First-principles data

Compound; Space group; Case; Functional; Remark; Result
wurtzite aluminum nitride; P6₃mc; Be at the Al position, q = 0, S = 1/2, approximately C_3v symmetry; PBEsol on HSE06 geometries; -; "total net spin on aluminum atoms 0.02 electrons; total net spin on beryllium atoms 0.01 electrons; total net spin on nitrogen atoms 0.97 electrons"
F diffusion into the stepped Rh(211) surface; -; 1.4 fluorine atoms nm⁻², surface to subsurface (depth ≤ 2.15 Å), most stable site in each region; BEEF-vdW on rescaled rev-vdW-DF2 geometries; "not checked against measurements; the saddle leads to a state with a displaced host atom"; overall electronic energy barrier (w/o ZPVE) 4.01 eV
a (001) superlattice of perovskite BaTiO3 and BaSnO3; -; 2 and 2 cation planes in turn, stress-free, space group Amm2, pseudocubic axes a ≤ b, single domain at 0 K and fixed strain; r2SCAN+rVV10 with PBEsol's Born charges and ε∞; this method missed its lab check; "smallest principal static dielectric constant ε_s,min 19.1; intermediate principal static dielectric constant 25.3; largest principal zero-frequency dielectric constant 28.3"
H_i in a-InGaSnZnO (In:Ga:Sn:Zn = 2:1:1:2); -; N = 145 atoms, sample 6, E_F − E_CBM = 0, with respect to ½H₂; HSE; "a learned potential made the glass; not checked against measurements; includes a lasting rearrangement of the glass"; minimum E_form over sites (q = -1, hydroxyl next to 2 trapped electrons) 0.31 eV
zinc-blende Si₀.₅Ge₀.₅; -; Mn at the Si position, an ordered alloy, charge 0, spin 3/2, about C3v symmetry, nucleus: Si with 4 Ge at 2.40 Å, 7.84 Å from the atom with the most spin, mean of 6 alike; HSE; "may be spin-contaminated; sensitive to the k-mesh; the isotropic part lacks core polarization"; "eigenvalue of A(²⁹Si) closest to zero 0.37 MHz; intermediate-magnitude principal value of the ²⁹Si hyperfine tensor 0.42 MHz; largest-magnitude principal component of A(²⁹Si) 2.23 MHz"
amorphous InGaZnO_x (In/Ga/Zn molar ratio 5/1/6); -; O atom (bonded to 4 Zn at 1.91 to 2.01 Å), quenched structure 6, no defects; HSE06 on r2SCAN geometries; "such values missed their lab check; a learned potential made the glass"; NQCC C_Q for ¹⁷O 1.30 MHz
HF₂⁻-induced Ge–Ge cleavage of Ge(GeH₃)(OH)₂-GeH₃ in water (cluster model for Ge); -; 2 more waters included explicitly, 1 mol dm⁻³ etchant, proceeds directly with no adduct; r2SCAN-D4/SMD//B3LYP-D4; this method missed its lab check; "relative Gibbs energy of the pre-reactive complex (25 °C, separated reactants as zero) 13.1 kJ/mol; relative Gibbs free energy of TS1 (Ge-F bond making, Ge-Ge bond breaking, 25 °C, separated reactants = 0) 108.3 kJ/mol; Gibbs free energy change from the separated reactants to the bond-cleaved intermediate bearing a new group on the central atom at 25 °C 97.9 kJ/mol; Gibbs free energy of TS2 (3 H transfers) relative to the separated reactants at 25 °C 102.2 kJ/mol; ΔG of the product complex vs. separated reactants (25 °C) -6.7 kJ/mol"
4H-SiC(000-1) with one H on each top C atom; -; etch step (*Si)3CH + O(g) → (*Si)3C• + OH(g) (O• taking H), 0.98 nm^2 surface supercell; HSE06-D3(BJ)//r2SCAN+rVV10; "not checked against measurements; on the hexagonally stacked one of this polytype's two terraces"; ΔE_r from isolated reactants to desorbed products -0.14 eV